{"formula": "Mg4CdS5", "sg": "No. 156", "xc": "r2SCAN", "maximum thickness-shear-mode (TSM) coupling coefficient k² [%]": 8.5, "maximum e31,f [C/m2]": 0.53, "(e31,f²/ε)_max [GPa]": 4.2}
{"formula": "BaNiF5", "sg": "No. 19", "xc": "r2SCAN+U and HSE06", "maximum thickness-shear-mode (TSM) coupling coefficient k² [%]": 0.3, "maximum e31,f [C/m2]": 0.11, "(e31,f²/ε)_max [GPa]": 0.16}
{"formula": "SrCaMgAs2", "sg": "No. 36", "xc": "r2SCAN+rVV10 and r2SCAN", "maximum thickness-shear-mode (TSM) coupling coefficient k² [%]": 13.2, "maximum e31,f [C/m2]": 1.08, "(e31,f²/ε)_max [GPa]": 7.2}
{"formula": "Ta2Rh2GaSb", "sg": "No. 122", "xc": "r2SCAN", "maximum thickness-shear-mode (TSM) coupling coefficient k² [%]": 0.5, "maximum e31,f [C/m2]": 0.37, "(e31,f²/ε)_max [GPa]": 0.58}
{"formula": "KGe3TaO9", "sg": "P-6c2", "xc": "r2SCAN", "maximum thickness-shear-mode (TSM) coupling coefficient k² [%]": 0.1, "maximum e31,f [C/m2]": 0.08, "(e31,f²/ε)_max [GPa]": 0.07}
{"formula": "Ba2MgSb2", "sg": "No. 36", "xc": "r2SCAN+rVV10 and r2SCAN", "maximum thickness-shear-mode (TSM) coupling coefficient k² [%]": 7.8, "maximum e31,f [C/m2]": 0.58, "(e31,f²/ε)_max [GPa]": 2.5}
{"formula": "half-Heusler NbIrGe", "xc": "r2SCAN", "maximum thickness-shear-mode (TSM) coupling coefficient k² [%]": 0.1, "maximum e31,f [C/m2]": 0.14, "(e31,f²/ε)_max [GPa]": 0.08}
{"formula": "La3Ga3Al2SnO14", "sg": "No. 150", "xc": "r2SCAN", "maximum thickness-shear-mode (TSM) coupling coefficient k² [%]": 1.5, "maximum e31,f [C/m2]": 0.60, "(e31,f²/ε)_max [GPa]": 2.0}
{"formula": "MgCd7O8", "sg": "No. 156", "xc": "r2SCAN", "maximum thickness-shear-mode (TSM) coupling coefficient k² [%]": 38.9, "maximum e31,f [C/m2]": 1.98, "(e31,f²/ε)_max [GPa]": 32.3}
{"formula": "AgZn2GaS4", "sg": "No. 121", "xc": "r2SCAN", "maximum thickness-shear-mode (TSM) coupling coefficient k² [%]": 0.9, "maximum e31,f [C/m2]": 0.17, "(e31,f²/ε)_max [GPa]": 0.4}
{"formula": "BeSiAsP", "sg": "No. 24", "xc": "r2SCAN", "maximum thickness-shear-mode (TSM) coupling coefficient k² [%]": 0.4, "maximum e31,f [C/m2]": 0.18, "(e31,f²/ε)_max [GPa]": 0.4}
{"formula": "K3BiS3", "sg": "No. 198", "xc": "r2SCAN+rVV10 and r2SCAN", "maximum thickness-shear-mode (TSM) coupling coefficient k² [%]": 0.2, "maximum e31,f [C/m2]": 0.05, "(e31,f²/ε)_max [GPa]": 0.03}
{"formula": "defect chalcopyrite CdAl2Se4", "sg": "I-4", "xc": "r2SCAN+rVV10 and r2SCAN", "maximum thickness-shear-mode (TSM) coupling coefficient k² [%]": 2.1, "maximum e31,f [C/m2]": 0.22, "(e31,f²/ε)_max [GPa]": 0.65}
{"formula": "LiYMo3O8", "sg": "No. 156", "xc": "r2SCAN+U and HSE06", "maximum thickness-shear-mode (TSM) coupling coefficient k² [%]": 0.8, "maximum e31,f [C/m2]": 0.41, "(e31,f²/ε)_max [GPa]": 1.0}
{"formula": "NbN", "sg": "No. 109", "xc": "r2SCAN", "maximum thickness-shear-mode (TSM) coupling coefficient k² [%]": 1.5, "maximum e31,f [C/m2]": 1.07, "(e31,f²/ε)_max [GPa]": 5.9}
{"formula": "Y2Mo3O12", "sg": "P-421m", "xc": "r2SCAN", "maximum thickness-shear-mode (TSM) coupling coefficient k² [%]": 1.2, "maximum e31,f [C/m2]": 0.18, "(e31,f²/ε)_max [GPa]": 0.46}
{"formula": "Mg2InMoO6", "sg": "No. 1", "xc": "r2SCAN+U and HSE06", "maximum thickness-shear-mode (TSM) coupling coefficient k² [%]": 7.9, "maximum e31,f [C/m2]": 1.51, "(e31,f²/ε)_max [GPa]": 12.7}
{"formula": "MgHgCd2Se4", "sg": "No. 121", "xc": "r2SCAN+rVV10 and r2SCAN", "maximum thickness-shear-mode (TSM) coupling coefficient k² [%]": 3.0, "maximum e31,f [C/m2]": 0.28, "(e31,f²/ε)_max [GPa]": 0.8}
{"formula": "InAl3As4", "sg": "No. 215", "xc": "r2SCAN", "maximum thickness-shear-mode (TSM) coupling coefficient k² [%]": 0.1, "maximum e31,f [C/m2]": 0.06, "(e31,f²/ε)_max [GPa]": 0}
{"formula": "Lu3Y5O12", "sg": "No. 1", "xc": "r2SCAN", "maximum thickness-shear-mode (TSM) coupling coefficient k² [%]": 0.0, "maximum e31,f [C/m2]": 0.04, "(e31,f²/ε)_max [GPa]": 0.01}
{"formula": "Zn4MnSe5", "sg": "No. 8", "xc": "r2SCAN and PBEsol+U", "maximum thickness-shear-mode (TSM) coupling coefficient k² [%]": 0.0, "maximum e31,f [C/m2]": 0.03, "(e31,f²/ε)_max [GPa]": 0.01}
{"formula": "Na3POS3", "sg": "No. 36", "xc": "r2SCAN", "maximum thickness-shear-mode (TSM) coupling coefficient k² [%]": 4.6, "maximum e31,f [C/m2]": 0.30, "(e31,f²/ε)_max [GPa]": 1.7}
{"formula": "MgGeN2", "sg": "No. 122", "xc": "r2SCAN", "maximum thickness-shear-mode (TSM) coupling coefficient k² [%]": 4.5, "maximum e31,f [C/m2]": 0.90, "(e31,f²/ε)_max [GPa]": 9.5}
{"formula": "SrHfSi3O9", "sg": "No. 188", "xc": "r2SCAN", "maximum thickness-shear-mode (TSM) coupling coefficient k² [%]": 0.2, "maximum e31,f [C/m2]": 0.12, "(e31,f²/ε)_max [GPa]": 0.19}
{"formula": "ZnMn2SnO6", "sg": "No. 146", "xc": "r2SCAN+U and HSE06", "maximum thickness-shear-mode (TSM) coupling coefficient k² [%]": 2.3, "maximum e31,f [C/m2]": 0.76, "(e31,f²/ε)_max [GPa]": 4.2}
{"formula": "MgAl2Te4", "sg": "No. 82", "xc": "r2SCAN+rVV10 and r2SCAN", "maximum thickness-shear-mode (TSM) coupling coefficient k² [%]": 0.8, "maximum e31,f [C/m2]": 0.13, "(e31,f²/ε)_max [GPa]": 0.22}
{"formula": "Ca3As2P", "sg": "No. 189", "xc": "r2SCAN+rVV10 and r2SCAN", "maximum thickness-shear-mode (TSM) coupling coefficient k² [%]": 0.0, "maximum e31,f [C/m2]": 0.02, "(e31,f²/ε)_max [GPa]": 0.01}
{"formula": "Al2Se3", "sg": "No. 9", "xc": "r2SCAN", "maximum thickness-shear-mode (TSM) coupling coefficient k² [%]": 0.8, "maximum e31,f [C/m2]": 0.21, "(e31,f²/ε)_max [GPa]": 0.5}
{"formula": "RbZnBe3F9", "sg": "P-6c2", "xc": "r2SCAN", "maximum thickness-shear-mode (TSM) coupling coefficient k² [%]": 0.6, "maximum e31,f [C/m2]": 0.11, "(e31,f²/ε)_max [GPa]": 0.3}
{"formula": "stillwellite-type BaBPO5", "xc": "r2SCAN", "maximum thickness-shear-mode (TSM) coupling coefficient k² [%]": 0.8, "maximum e31,f [C/m2]": 0.26, "(e31,f²/ε)_max [GPa]": 1.0}
{"formula": "SnGeMoO6", "sg": "No. 102", "xc": "r2SCAN and HSE06", "maximum thickness-shear-mode (TSM) coupling coefficient k² [%]": 0.1, "maximum e31,f [C/m2]": 0.14, "(e31,f²/ε)_max [GPa]": 0.15}
{"formula": "MoO2Br2", "sg": "No. 9", "xc": "r2SCAN+rVV10 and r2SCAN", "maximum thickness-shear-mode (TSM) coupling coefficient k² [%]": 34.7, "maximum e31,f [C/m2]": 1.56, "(e31,f²/ε)_max [GPa]": 18.5}